Formula, Space group, System, Theory, Remark, Enthalpy of formation [eV/atom]
orthorhombic NbAg, No. 51, -, SevenNet-l3i5 (machine-learned potential), -, 0.30
hexagonal Ti2Al3C4, No. 194, -, r²SCAN, -, -0.59
NaLiBa2Bi2, P-62m, -, PET-OMat-S (machine-learned potential), -, -0.76
Fe2OTe, -, two-dimensional (2D) nanosheet, GGA-PBEsol, "doubtful: the cells may differ in a second way, such as a distortion that only some of them made, so their differences needn't come from the stated change", -0.36